Within r2SCAN ΔSCF on r2SCAN+rVV10 geometries, a surface O atom (bonded to 4 La; 0.7 Å below the adsorbate-free surface's top heavy atom) beside reacted SiHMe3 (split into C3H9Si (on O) and H (on La)) on clean (0001) surface of hexagonal La₂O₃ (surface coverage 0.83 nm⁻²) (remark: its lab check passed, but had no case like this; the substrate's O line converged slowly; other products may be lower) is found to have an initial-state contribution to the substrate-referenced oxygen 1s binding-energy shift of -0.14 eV. An O atom (bonded to Ru; one of 3 alike) of intact adsorbed RuO4 on fluorinated (001) surface of monoclinic HfO₂ with a bridging F coverage of 7.6 nm⁻² (surface coverage 0.95 nm⁻²) was studied in r2SCAN ΔSCF on r2SCAN+rVV10 geometries (remark: not checked against measurements; one of several forms of this termination; the surface is metastable, as it has a lower form), where its initial-state component of the O 1s binding energy shift with respect to O bound to Ru in gaseous RuO₄ equals 0.90 eV. An O atom (in HO3Ru; bonded to Ru, and to Ge of the surface) of reacted RuO4 (split into GeHO3Ru (with GeH from the slab, on Ge) and O (on Ge)) on Ge(100)-(2×1), with one H on each dimer atom (coverage 0.78 per nm²) was studied in r2SCAN ΔSCF on r2SCAN+rVV10 geometries (remark: not checked against measurements; other products may be lower), where its initial-state component of the O 1s binding energy shift with respect to O bound to Ru in gaseous RuO₄ equals -2.88 eV. Within r2SCAN ΔSCF on r2SCAN+rVV10 geometries, an O atom (in C2H6OSSb; bonded to C and Sb; accepting an H bond from O) of the adsorbed product of the step O-Sb(OEt)2* + H2S → O-Sb(OEt)(SH)* + EtOH (earlier: Sb(OEt)3 binds at O-H and loses OEt as EtOH) on hydroxylated α-cristobalite SiO₂(101) (single silanols, 4.9 OH/nm²) (surface coverage 0.61 nm⁻²) (remark: its lab check passed, but had no case like this; the product may have lower forms) is found to have an initial-state contribution to the substrate-referenced oxygen 1s binding-energy shift of 0.04 eV. An O atom (in C11H10Co2O5; bonded to C) of the adsorbed product of the step CCTBA → CO* + C11H10Co2O5* (CCTBA dissociates at its Co-C bond) on adsorbate-free Mo(110) (surface coverage 0.89 nm⁻²) was studied in r2SCAN ΔSCF on r2SCAN+rVV10 geometries (remark: not checked against measurements; the product may have lower forms), where its initial-state part of the O 1s shift (relative to O bonded to C in gaseous CCTBA, after adding the adsorbate-free surface's work function) equals -0.11 eV.